Simulation summary

Within DFT-PBEsol, ZnPtRhSc (F-43m) is found to have a cell volume per atom of 15.0 Å³ per atom.